DFT results

Q: What does DFT (r2SCAN) give for a sheet of HfS2?
A: The E_vac − E_VBM is 6.73 eV.

Task: estimate the DFT (r2SCAN) result for a sheet of Sb2SeTe2 (-3% biaxial strain in its plane) (remark: doubtful).
Answer: E_vac − E_VBM 5.19 eV

Q: What does HSE06@PBE give for a sheet of S4SnZr (ε_biax = +1% in plane)?
A: The E_vac − E_VBM is 7.20 eV.

Q: What does DFT (PBEsol) give for a sheet of ordered WS0.5Se1.5 (remark: doubtful)?
A: The E_vac − E_VBM is 5.11 eV.

Task: estimate the DFT-LDA result for a sheet of GeSb2Se2Te2 (ΔL/L0 = +2% along the in-plane direction orthogonal to a shortest lattice vector, other dimensions clamped) (remark: doubtful).
Answer: E_vac − E_VBM 4.65 eV

Task: estimate the hybrid DFT (HSE06) result for a sheet of P2STe2.
Answer: E_vac − E_VBM 4.76 eV

Task: estimate the DFT (PBEsol) result for a sheet of Cl2I2MnPb (ε_biax = +4.8% in plane).
Answer: E_vac − E_VBM 6.01 eV

Q: What does hybrid DFT (HSE06) give for a sheet of BN (ε_biax = +2.4% in plane)?
A: The E_vac − E_VBM is 6.65 eV.

Q: What does DFT (PBE) give for a sheet of CuBr (on the lattice of CuI)?
A: The E_vac − E_VBM is 5.23 eV.

Q: What does SCAN give for a sheet of GaIn3Se2Te2 (remark: doubtful)?
A: The E_vac − E_VBM is 5.83 eV.

Task: estimate the DFT-LDA result for a sheet of MoSSe.
Answer: E_vac − E_VBM 5.83 eV

Q: What does DFT (r2SCAN) give for a sheet of BiSbSe3 (remark: doubtful)?
A: The E_vac − E_VBM is 5.93 eV.

Q: What does hybrid DFT (HSE06) give for a sheet of PbO?
A: The E_vac − E_VBM is 5.14 eV.

Q: What does DFT (PBE) give for a sheet of ordered GeAs0.5P0.5 (remark: doubtful)?
A: The E_vac − E_VBM is 5.35 eV.

Task: estimate the PBE0@PBE result for a sheet of MoO3 (ε_biax = +1.5% in plane).
Answer: E_vac − E_VBM 10.06 eV

Task: estimate the DFT (PBEsol) result for a sheet of MoS2 (on the lattice of MoSe2).
Answer: E_vac − E_VBM 5.76 eV

Task: estimate the DFT-LDA result for a sheet of InS (on the lattice of InSe).
Answer: E_vac − E_VBM 6.34 eV

Q: What does DFT (r2SCAN) give for a sheet of ordered W0.5Mo0.5S2 (ε_biax = +1% in plane)?
A: The E_vac − E_VBM is 5.94 eV.

Q: What does DFT-LDA give for a sheet of B2InN3 (+3% in-plane uniaxial strain perpendicular to the shortest lattice vector)?
A: The E_vac − E_VBM is 5.51 eV.

Q: What does DFT (PBE) give for a sheet of BiS3Sb (remark: doubtful)?
A: The E_vac − E_VBM is 6.20 eV.

Task: estimate the DFT (r2SCAN) result for a sheet of Mo3S4Se2 (remark: doubtful).
Answer: E_vac − E_VBM 6.18 eV

Task: estimate the DFT-LDA result for a sheet of GaSe (ε_biax = +4% in plane).
Answer: E_vac − E_VBM 5.87 eV

Task: estimate the DFT (PBE) result for a sheet of ZrSn2S6 (+1% biaxial strain in its plane).
Answer: E_vac − E_VBM 6.70 eV

Task: estimate the HSEsol result for a sheet of SSeZr (remark: doubtful).
Answer: E_vac − E_VBM 6.26 eV

Task: estimate the DFT (PBE) result for a sheet of Ge2IN.
Answer: E_vac − E_VBM 5.14 eV

Task: estimate the DFT (r2SCAN) result for a sheet of ordered TiS0.5Se1.5 (same cell size and shape as Sn2SSe3).
Answer: E_vac − E_VBM 6.32 eV

Task: estimate the DFT (r2SCAN) result for a sheet of Ti2S3Se.
Answer: E_vac − E_VBM 6.51 eV

Q: What does DFT-LDA give for a sheet of Hf3S4Se2?
A: The E_vac − E_VBM is 6.14 eV.

Q: What does DFT-LDA give for a sheet of Sb2Se3?
A: The E_vac − E_VBM is 5.54 eV.

Task: estimate the DFT (PBE) result for a sheet of ordered MoS0.5Se1.5 (uniaxially strained by +2% along a shortest lattice vector) (remark: doubtful).
Answer: E_vac − E_VBM 5.33 eV

Q: What does DFT (r2SCAN) give for a sheet of In2SbAsSe3Te3 (remark: doubtful)?
A: The E_vac − E_VBM is 5.54 eV.

Q: What does DFT (PBEsol) give for a sheet of Br2Pb (ε_biax = +1.2% in plane)?
A: The E_vac − E_VBM is 6.89 eV.